Simulation summary

Crystal & Functional & Remark & Thermochemical onset at 0 K [eV] \\
\hline
gas-phase ion-pair formation e⁻ + GeMeI → GeMe⁺ + I⁻ + e⁻ & ωB97M-V//ωB97X-D3(BJ) & not checked against measurements & 6.77 \\
gas-phase electron-impact dissociative ionization ZrF$_{4}$(AsH$_{3}$) + e⁻ → AsH$_{3}$⁺ + ZrF$_{4}$ + 2e⁻ & r2SCAN-D4//ωB97X-D3(BJ) & not checked against measurements & 9.99 \\